First-principles data

1. gaseous W(CO)4(NCMe), name: (acetonitrile)tetracarbonyltungsten: r²SCAN-D4//ωB97X-D3(BJ) (remark: not checked against measurements) vertical ionization energy 7.98 eV, adiabatic ionization energy 7.35 eV, vertical electron affinity 1.00 eV, anion vertical detachment energy 2.20 eV
2. gaseous TaCl3(OiPr)2, name: trichlorodiisopropoxotantalum: B2GP-PLYP-D3(BJ)//ωB97X-D3(BJ) (remark: not checked against measurements) vertical ionization energy 10.29 eV, adiabatic ionization energy 9.08 eV, vertical electron affinity 0.93 eV, adiabatic electron affinity 1.37 eV, anion vertical detachment energy 1.78 eV
3. gaseous TeH(NHtBu), name: (tert-butylamido)hydridotellurium: ωB97M-V//ωB97X-D3(BJ) (remark: not checked against measurements) vertical ionization energy 8.28 eV, adiabatic electron affinity (the anion is in loosely held pieces) 0.51 eV, anion vertical detachment energy (the anion is in loosely held pieces) 2.38 eV
4. gaseous BCl3(PMe3), name: trichloro(trimethylphosphine)boron: CCSD(T)//ωB97X-D3(BJ) (remark: not checked against measurements) vertical ionization energy 9.84 eV, adiabatic ionization energy (the cation is in loosely held pieces) 8.88 eV
5. gaseous NbF5(py), name: pentafluoro(pyridine)niobium: ωB97M-V//ωB97X-D3(BJ) (remark: not checked against measurements) vertical ionization energy 10.61 eV, adiabatic ionization energy 10.20 eV, vertical electron affinity 0.77 eV, adiabatic electron affinity 1.37 eV, anion vertical detachment energy 2.04 eV
6. gaseous Mg(OiPr)2, name: diisopropoxomagnesium: ωB97M-V//ωB97X-D3(BJ) (remark: not checked against measurements) vertical ionization energy 9.32 eV, adiabatic ionization energy 8.85 eV, adiabatic electron affinity 0.31 eV, anion vertical detachment energy 1.15 eV
7. gaseous RhCp(vtms)(CO), name: carbonyl(cyclopentadienyl)(vinyltrimethylsilane)rhodium: ωB97M-V//ωB97X-D3(BJ) (remark: not checked against measurements) vertical ionization energy 7.39 eV, adiabatic ionization energy 6.76 eV, adiabatic electron affinity 0.33 eV, anion vertical detachment energy 1.14 eV
8. gaseous Se(NH2)(NHtBu), name: amido(tert-butylamido)selenium: r²SCAN-D4//ωB97X-D3(BJ) (remark: not checked against measurements) vertical ionization energy 8.21 eV
9. gaseous YCl2(NMe2), name: dichloro(dimethylamido)yttrium: PBE0-D3(BJ)//ωB97X-D3(BJ) (remark: not checked against measurements) vertical ionization energy 8.42 eV, adiabatic ionization energy 7.78 eV, vertical electron affinity 0.91 eV, adiabatic electron affinity 1.04 eV, anion vertical detachment energy 1.23 eV
10. gaseous Mo(acac)3, name: tris(acetylacetonato)molybdenum: PBE0-D3(BJ)//ωB97X-D3(BJ) (remark: not checked against measurements) vertical ionization energy 6.28 eV, adiabatic ionization energy 5.67 eV, anion vertical detachment energy 0.84 eV
11. gaseous SbMe2Ph, name: dimethyl(phenyl)antimony: B2GP-PLYP-D3(BJ)//ωB97X-D3(BJ) (remark: not checked against measurements) vertical ionization energy 8.30 eV, adiabatic ionization energy 7.65 eV
12. gaseous Se(OH)(OtBu), name: (tert-butoxo)(hydroxo)selenium: r²SCAN-D4//ωB97X-D3(BJ) (remark: not checked against measurements) vertical ionization energy 8.31 eV, adiabatic ionization energy 7.87 eV, adiabatic electron affinity 0.92 eV, anion vertical detachment energy 2.50 eV